First-principles data

## a shorted capacitor of wurtzite AlN (0001) between V(110) electrodes, 8 cation planes thick, bcc V strained to fit the film, abrupt single-domain model
RPBE on r2SCAN+rVV10 geometries results
remark: the same calculation in r2SCAN+rVV10 missed its lab check; includes any change in the interface's bonding
Φn(P away from electrode) − Φn(P toward electrode): -1.02 eV

## CoSi₂/Hf₀.₅Zr₀.₅O₂/CoSi₂ capacitor (polar Pca2_1 (001) film, (110) electrodes, short-circuited), 8 cation planes thick, ordered alloy, fluorite-type CoSi2 strained to fit the film, abrupt single-domain model, polarization counted from cubic fluorite
PBEsol on r2SCAN+rVV10 geometries results
remark: the same calculation in r2SCAN+rVV10 missed its lab check; includes any change in the interface's bonding
Φn(P away from electrode) − Φn(P toward electrode): -0.09 eV

## short-circuited LaNiO₃/KNbO₃/LaNiO₃ (001) capacitor with a tetragonal P4mm film and LaO-terminated electrodes, 17 cation planes thick, ending in NbO2, cubic perovskite LaNiO3 strained to fit the film, abrupt single-domain model
PBEsol on r2SCAN+rVV10 geometries results
remark: the same calculation in r2SCAN+rVV10 missed its lab check; sensitive to the k-mesh; carriers spilled into the film in r2SCAN+rVV10, so barriers and fields reflect a pinned band edge, not the interface; rough, as the potential in the film isn't linear; includes any change in the interface's bonding
Φn(P away from electrode) − Φn(P toward electrode): 0.04 eV

## short-circuited SrRuO₃/PbTiO₃/SrRuO₃ (001) capacitor with a tetragonal P4mm film and RuO₂-terminated electrodes, 17 cation planes thick, ending in PbO, cubic perovskite SrRuO3 strained to fit the film, abrupt single-domain model, with Sr in place of all the outermost cations at its top interface, at the bottom electrode
spin-polarized r2SCAN+rVV10 on geometries relaxed without spin results
remark: the same calculation in r2SCAN+rVV10 missed its lab check; carriers spilled into the film in r2SCAN+rVV10, so barriers and fields reflect a pinned band edge, not the interface; sensitive to spin; a band edge is near the Fermi level in r2SCAN+rVV10, so carriers may spill into the film; includes any change in the interface's bonding
Φn(P away from electrode) − Φn(P toward electrode): 0.91 eV